Task: estimate the rev-vdW-DF2 result for Ge in place of one Si atom in the top plane of the Si-terminated CoSi2(111) surface.
Answer: height of Ge relative to the top atomic plane of the clean surface 0.23 Å, Ge offset from the lattice site 0.23 Å, shortest d(Ge–Co) 2.38 Å, shortest d(Ge–Si) 2.76 Å, AIM atomic charge q_Ge 0.20 e and maximum host-atom displacement Δr_max 0.02 Å

Q: What does rev-vdW-DF2 give for Ge in place of one Mo atom 4.0 Å below the stepped Mo(321) surface?
A: The height of Ge relative to the top atomic plane of the clean surface is -4.04 Å, the Ge offset from the lattice site is 0.04 Å, the shortest d(Ge–Mo) is 2.73 Å, the AIM atomic charge q_Ge is -0.44 e and the maximum host-atom displacement Δr_max is 0.05 Å.

Task: estimate the rev-vdW-DF2 result for W(100) with one W atom 4.6 Å below the surface replaced by Ge.
Answer: height of Ge relative to the top atomic plane of the clean surface -4.65 Å, Ge offset from the lattice site 0.01 Å, shortest d(Ge–W) 2.74 Å, AIM atomic charge q_Ge -0.34 e and maximum host-atom displacement Δr_max 0.04 Å

Task: estimate the rev-vdW-DF2 result for the Si-terminated tetragonal MoSi₂(112) surface with one Si atom at 2.5 Å depth replaced by Ge.
Answer: height of Ge relative to the top atomic plane of the clean surface -2.45 Å, Ge offset from the lattice site 0.03 Å, shortest d(Ge–Si) 2.54 Å, shortest d(Ge–Mo) 2.60 Å, AIM atomic charge q_Ge -0.16 e and maximum host-atom displacement Δr_max 0.08 Å

Task: estimate the rev-vdW-DF2 result for Ge in place of one Co atom in the top plane of the ferromagnetic Co(0001) surface.
Answer: height of Ge relative to the top atomic plane of the clean surface 0.28 Å, Ge offset from the lattice site 0.28 Å, shortest d(Ge–Co) 2.51 Å, AIM atomic charge q_Ge -0.06 e, change in the slab's magnetic moment -2.7 μB and maximum host-atom displacement Δr_max 0.03 Å

Q: What does rev-vdW-DF2 give for Rh(110) with one Rh atom 4.0 Å below the surface replaced by Ge?
A: The height of Ge relative to the top atomic plane of the clean surface is -3.92 Å, the Ge offset from the lattice site is 0.04 Å, the shortest d(Ge–Rh) is 2.66 Å, the AIM atomic charge q_Ge is 0.52 e and the maximum host-atom displacement Δr_max is 0.03 Å.

Q: What does rev-vdW-DF2 give for the Ge_Ti defect 4.7 Å beneath the Si-terminated (111) surface of C54-TiSi₂ (lattice constants ordered a < b < c) (remark: the clean surface is partly reconstructed)?
A: The height of Ge relative to the top atomic plane of the clean surface is -4.91 Å, the Ge offset from the lattice site is 0.25 Å, the shortest d(Ge–Si) is 2.47 Å, the shortest d(Ge–Ti) is 2.98 Å, the AIM atomic charge q_Ge is -0.14 e and the maximum host-atom displacement Δr_max is 0.24 Å.

Q: What does rev-vdW-DF2 give for germanium replacing one silicon atom in the topmost atomic plane of the cobalt/silicon-terminated (100) surface of CoSi?
A: The height of Ge relative to the top atomic plane of the clean surface is 0.22 Å, the Ge offset from the lattice site is 0.22 Å, the shortest d(Ge–Co) is 2.39 Å, the shortest d(Ge–Si) is 2.75 Å, the AIM atomic charge q_Ge is 0.09 e and the maximum host-atom displacement Δr_max is 0.04 Å.

Task: estimate the rev-vdW-DF2 result for Ge in place of one Ta atom 3.3 Å below the N-terminated ε-TaN(10-11) surface.
Answer: height of Ge relative to the top atomic plane of the clean surface -3.38 Å, Ge offset from the lattice site 0.08 Å, shortest d(Ge–N) 2.09 Å, AIM atomic charge q_Ge 0.53 e and maximum host-atom displacement Δr_max 0.20 Å

Q: What does rev-vdW-DF2 give for Ge in place of one Si atom 2.6 Å below the Si-terminated MnP-type RhSi(011) surface (axes b < a < c)?
A: The height of Ge relative to the top atomic plane of the clean surface is -2.49 Å, the Ge offset from the lattice site is 0.06 Å, the shortest d(Ge–Rh) is 2.44 Å, the shortest d(Ge–Si) is 2.72 Å, the AIM atomic charge q_Ge is 0.49 e and the maximum host-atom displacement Δr_max is 0.18 Å.

Task: estimate the rev-vdW-DF2 result for the Ge_Nb defect 4.1 Å beneath the Si-terminated (10-12) surface of NbSi₂.
Answer: height of Ge relative to the top atomic plane of the clean surface -3.84 Å, Ge offset from the lattice site 0.65 Å, shortest d(Ge–Si) 2.53 Å, shortest d(Ge–Nb) 2.76 Å, AIM atomic charge q_Ge -0.15 e and maximum host-atom displacement Δr_max 0.39 Å

Q: What does rev-vdW-DF2 give for Cu(100) with one Cu atom 5.4 Å below the surface replaced by Ge?
A: The height of Ge relative to the top atomic plane of the clean surface is -5.33 Å, the Ge offset from the lattice site is 0.03 Å, the shortest d(Ge–Cu) is 2.57 Å, the AIM atomic charge q_Ge is 0.03 e and the maximum host-atom displacement Δr_max is 0.08 Å.